cuprous oxide (Cu₂O) in Pn3̄m, #224, (001)-plane biaxial strain: +2.4%, cell clamped out of plane by GGA-PBEsol -> nearest-neighbor distance averaged over all atoms 1.869 Å, smallest first-neighbour distance of copper 1.869 Å, longest Cu–neighbour distance in the first coordination sphere 1.869 Å
CoGeRuSi in Pmm2, #25, using the CoNiGeSi cell parameters by GGA-PBEsol -> nearest-neighbor distance averaged over all atoms 2.316 Å, mean bond length between the Ru site and its 12 nearest neighbours 2.608 Å
B1 cerium monosulfide, using the LaS cell parameters by GGA-PBEsol -> nearest-neighbor distance averaged over all atoms 2.901 Å, mean bond length between the Ce site and its 6 nearest neighbours 2.901 Å
Hf₂O₈SiZr in Amm2, #38, using the Hf₂ZrTiO₈ cell parameters by GGA-PBE -> nearest-neighbor distance averaged over all atoms 1.955 Å, mean bond length between the Si site and its 4 nearest neighbours 1.854 Å